First-principles data

| crystal | space group | case | method | remark | result | experiment |
|---|---|---|---|---|---|---|
| SrCaHf2O6 | Imm2 | Nb substituting for Hf, 1 in 6 | r2SCAN meta-GGA | - | net spin magnetic moment per cell 1 μ_B; highest spin magnetic moment among all atomic sites 0.511 μ_B | - |
| ZnTe | F-43m | Rh substituting for Zn, 1 in 16 | evGW0@r2SCAN | doubtful | computed largest gap near EF 1.111 eV | undoped ZnTe (F-43m): band gap 2.3 eV (300 K) |